Calculated properties

Crystal  Symmetry  Case  Method  Remark  Result
monoclinic Sr$_{2}$Pt$_{2}$Al$_{3}$  No. 12  (001) surface plane, 6.5 Å film  HSE06  doubtful  density of states within about 0.2 eV of the Fermi level 0.564 states/eV per atom
hexagonal Zr$_{4}$GeC$_{2}$S  No. 187  (11$\bar{2}$0) surface plane, 5.0 Å film  PBEsol  -  density of states within about 0.2 eV of the Fermi level 0.555 states/eV per atom
hexagonal Ta$_{2}$MoCrN$_{4}$  No. 187  -  HSE06  -  density of states within about 0.2 eV of the Fermi level 0.348 states/eV per atom
tetragonal MnGe$_{2}$  No. 140  (100) surface plane, 11.7 Å film  HSE06  -  density of states within about 0.2 eV of the Fermi level 0.302 states/eV per atom; spin polarisation near the Fermi level -14.32 %; largest spin moment on one atom 4.096 μB
orthorhombic SrAuSn$_{2}$  No. 63  -  OFR2  doubtful  density of states within about 0.2 eV of the Fermi level 0.311 states/eV per atom
monoclinic Nb$_{8}$V$_{2}$Mo  No. 12  (110) surface plane, 8.7 Å film  r2SCAN+D3(BJ)  -  density of states within about 0.2 eV of the Fermi level 1.175 states/eV per atom
YB2C  Pbam  (010) surface, 13.6 Å film  HSE06  -  density of states within about 0.2 eV of the Fermi level 0.162 states/eV per atom
orthorhombic V$_{2}$Pd$_{3}$  No. 63  -  MS-B86bl  -  density of states within about 0.2 eV of the Fermi level 1.254 states/eV per atom
Sr$_{4}$Mg$_{3}$Ag  -  (110) film, about 11 Å thick (on the ordered crystal's own axes), with Ba for the outermost Sr  HSE06  -  density of states within about 0.2 eV of the Fermi level 0.863 states/eV per atom
hexagonal Ca$_{3}$ZnAl$_{3}$Ge$_{2}$  No. 189  (10$\bar{1}$0) surface plane, 6.0 Å film  r²SCAN  -  density of states within about 0.2 eV of the Fermi level 0.829 states/eV per atom
tetragonal Mg$_{2}$Rh$_{3}$In  No. 123  (101) surface plane, 11.9 Å film  r²SCAN  -  density of states within about 0.2 eV of the Fermi level 0.496 states/eV per atom
tetragonal MnCo$_{5}$Ga$_{4}$  No. 123  (101) surface plane, 11.1 Å film  PBEsol  -  density of states within about 0.2 eV of the Fermi level 0.632 states/eV per atom; spin polarisation near the Fermi level 8.33 %; largest spin moment on one atom 3.254 μB
tetragonal HfNbIn  No. 107  (110) surface plane, 12.5 Å film  r2SCAN+D3(BJ)  -  density of states within about 0.2 eV of the Fermi level 1.291 states/eV per atom
MgY2S3  P-3m1  (10-10) surface, 9.8 Å film  PBEsol  doubtful  density of states within about 0.2 eV of the Fermi level 0.473 states/eV per atom
tetragonal MnFe$_{4}$PtNi$_{4}$  No. 99  (110) surface plane, 5.4 Å film  r²SCAN  -  density of states within about 0.2 eV of the Fermi level 0.730 states/eV per atom; spin polarisation near the Fermi level -51.21 %; largest spin moment on one atom 4.324 μB
HfZrAsP  P-3m1  (11-20) surface, 5.5 Å film  HSE06  -  density of states within about 0.2 eV of the Fermi level 0.299 states/eV per atom
Ca2Cu2Si  C2/c  (010) surface, 11.0 Å film  HSE06  -  density of states within about 0.2 eV of the Fermi level 0.308 states/eV per atom
tetragonal ScAgAs$_{2}$  No. 129  (101) surface plane, 10.7 Å film  r²SCAN  -  density of states within about 0.2 eV of the Fermi level 0.321 states/eV per atom
trigonal HfV$_{3}$In$_{2}$C$_{2}$  No. 156  (11$\bar{2}$0) surface plane, 4.6 Å film  r²SCAN  -  density of states within about 0.2 eV of the Fermi level 0.368 states/eV per atom
Ba4MgIn  P4/mmm  (110) surface, 12.0 Å film  PBEsol  doubtful  density of states within about 0.2 eV of the Fermi level 1.167 states/eV per atom
rhombohedral Sc$_{4}$PdNi$_{3}$  No. 166  (10$\bar{1}$0) surface plane, 6.5 Å film  HSEsol  -  density of states within about 0.2 eV of the Fermi level 0.574 states/eV per atom
tetragonal Y$_{8}$Al  No. 139  (100) surface plane, 10.4 Å film  AM05  -  density of states within about 0.2 eV of the Fermi level 1.702 states/eV per atom
orthorhombic nickel bismuthide  No. 63  (100) surface plane, 9.2 Å film  MS-PBEl  doubtful  density of states within about 0.2 eV of the Fermi level 0.595 states/eV per atom
TaFeTe2  P3m1  sheet, 2 layers  optB86b-vdW  -  density of states within about 0.2 eV of the Fermi level 0.524 states/eV per atom; spin polarisation near the Fermi level -49.75 %; largest spin moment on one atom 0.895 μB